First-principles data

DFT-r2SCAN predicts that RbBe2F5 [R3] has a formation energy of -3.41 eV per atom.
r²SCAN+rVV10 predicts that Sr3C6Se2I2 [P-3m1] has a formation energy of -1.15 eV per atom.
r²SCAN+rVV10 gives Cs2RbCl3 [P4/mmm] a formation energy of -2.32 eV per atom.
rev-vdW-DF2 predicts that LuIrC [P42/mmc] has a formation energy of -0.50 eV per atom.